Calculated properties

crystal & system & method & remark & energy of the transition state relative to the neutral passivated site alone and H2O in the gas [eV] \\
\hline
near-interface Ga dangling bond backed by three N, SiO$_{2}$ on the polar faces of GaN & 0.7 Å into the GaN from interface 1, the Ga face, (0001), of GaN against SiO2, total charge 0, reaction: among the atoms of Ga-F + H2O, a step that breaks Ga-O, Ga-F and O-H and forms Ga-O, Ga-O and F-H & HISS & one path at one site in one model; a more direct path may be much lower; an end point may not be fully relaxed; may include a change elsewhere in the stack; not checked against measurements & 0.12 \\